Computed values

Crystal	Space group	Case	Method	Remark	E_vac − E_VBM [eV]
KBa₂BiO₅	Immm, no. 71	(100) facet, 8.6 Å slab	r2SCAN+rVV10	-	4.18
Mg₂AgAlSe₄	I-42m, no. 121	(100) facet, 14.9 Å slab	DFT-r2SCAN	-	6.14
Rb₄OBr₂	I4/mmm, no. 139	(100) facet, 10.8 Å slab	DFT-PBEsol	-	2.38
RbLiCl2	Cmcm	(100) surface, 6.1 Å film	DFT (LDA)	-	6.04
YCuP	I4₁md, no. 109	(110) facet, 5.5 Å slab	DFT-HSE06	-	3.50
pyrite-type platinum pernitride	-	(001) facet, 4.8 Å slab	DFT-r2SCAN	doubtful: the cell's symmetry or starting geometry may have kept it from a lower structure	5.07
FeSbSe	P2₁/c, no. 14	(100) facet, 11.3 Å slab	SCAN+rVV10	-	4.87
ordered Cd₀.₅Zn₀.₅O	Cmc2₁, no. 36	(010) facet, 6.3 Å slab	DFT-HSE06	-	6.15
Cu2NiO3	Pmmn	(100) surface, 3.9 Å film	DFT-r2SCAN	not the ground state	4.80
C₂N₂H₅Cl	Cmc2₁, no. 36	free-standing 2D crystal, 1L nanosheet	HISS	doubtful	8.89
CuAsTe₃	Cmc2₁, no. 36	(100) facet, 8.5 Å slab	DFT-r2SCAN	-	4.71
TlHClBr	Cm	(010) surface, 7.5 Å film	DFT-r2SCAN	-	6.32